Computed values

Formula, Symmetry, System, Functional, Remark, Result
AlBN2, "R3m, #160", under 10 GPa, DFT (PBEsol), -, wavenumber of the lowest-lying optical phonon at the Brillouin zone centre (negative if imaginary) 145.2 1/cm; average lattice thermal conductivity at 300 K 77.52 W/mK; lattice contribution to the thermal conductivity normal to the c axis at 300 K 90.10 W/mK; average κ_L at 300 K (isotopically pure) 79.39 W/mK
intermetallic CuInSn, "P63mc, #186", -, DFT (PBEsol), -, average volume per atom 21.1 Å^3/atom
rubidium cadmium fluoride (Rb2CdF6), "Fm-3m, #225", -, vdW-DF-cx, "doubtful: a missing or small moment may come from starting with too little spin, or none", mean density of states in a window of roughly ±0.2 eV centred on E_F 1.004 states/eV per atom
intermetallic HfTi3Zn4, "I4/mmm, #139", -, vdW-DF-cx, -, average volume per atom 15.4 Å^3/atom
Al7As5Sb2, "I-4m2, #119", -, HSE06 hybrid DFT, -, calculated smallest valence-to-conduction band gap at the same k-point 1.701 eV
intermetallic LaPtZn2, "R3m, #160", -, LDA (VWN), -, calculated band gap E_g 0.00 eV
Ta2Ru2CN, "Pm, #6", -, PET-OMat-S (machine-learned potential), -, wavenumber of the lowest-lying optical phonon at the Brillouin zone centre (negative if imaginary) 90.26 1/cm
BeZn2S2Se, "P3m1, #156", -, r2SCAN meta-GGA, -, calculated band gap E_g 2.58 eV
indium gallium phosphide (InGa2P3), "C2221, #20", in the unit cell of InGa2As3, HSE06 hybrid DFT, -, calculated smallest valence-to-conduction band gap at the same k-point 1.297 eV
SnZrSi2O7, "C2, #5", -, r2SCAN meta-GGA, -, wavenumber of the lowest-lying optical phonon at the Brillouin zone centre (negative if imaginary) 38.57 1/cm; mean electronic dielectric constant ε_∞ 3.908; long-wavelength refractive index n_∞ averaged over polarisation directions 1.977
Ca3SeTe2, "Immm, #71", -, DFT-LDA, -, average volume per atom 28.1 Å^3/atom
Mg3Sn3S2Se4, "P-3m1, #164", -, DFT (PBEsol), -, wavenumber of the lowest-lying optical phonon at the Brillouin zone centre (negative if imaginary) 43.08 1/cm
LaSi2TaO8, "I-4m2, #119", -, DFT (PBEsol), -, static ε_r 15.2
Cd3Mg2SeTe4, I-4m2, at 2 GPa, r2SCAN meta-GGA, -, wavenumber of the lowest-lying optical phonon at the Brillouin zone centre (negative if imaginary) 28.07 1/cm; mean electronic dielectric constant ε_∞ 6.265; long-wavelength refractive index n_∞ averaged over polarisation directions 2.503
WRu3In2, P4/mmm, -, PET-OMat-S (machine-learned potential), without LO-TO splitting, top zone-centre optical mode 214 1/cm
CdGa4Bi4Te, R3m, -, DFT-LDA, doubtful: it includes the strain energy of another functional's geometry, formation energy from the elements -0.01 eV per atom